## the reaction CH3CH2OH* → CH3CH2O* + H* on Rh(111) precovered with 1.9 (MeCp) per nm², 1.57 nm² cell
rev-vdW-DF2 results
remark: this method missed its lab check on clean surfaces' barriers
activation barrier from the adsorbed reactant: 0.61 eV
reverse activation barrier from the separately adsorbed products: 0.77 eV

## the reaction CH3N(CH)CH3* → N(CH3)2* + CH* on Al-terminated D023-ZrAl3(110)
RPBE//rev-vdW-DF2 results
activation barrier from the adsorbed reactant: 0.68 eV